Q: What does r²SCAN give for Ta13W3 [Amm2, no. 38]?
A: The density of states within about 0.4 eV of the Fermi energy is 1.095 states/eV per atom.

Task: estimate the HSE result for Ag2La5Sb [I4/mcm, no. 140].
Answer: density of states within about 0.4 eV of the Fermi energy 0.959 states/eV per atom

Q: What does HSE give for a neutral Te vacancy (V(Te)) (5-fold site) in Hf2InTe4 [P2/m, no. 10] (28-atom supercell)?
A: The density of states within about 0.4 eV of the Fermi energy is 0.335 states/eV per atom.

Q: What does r2SCAN+SOC give for O substituting for N (site 2 of 2) in BaCaN4 [C2] (1 in 16)?
A: The density of states within about 0.4 eV of the Fermi energy is 0.479 states/eV per atom.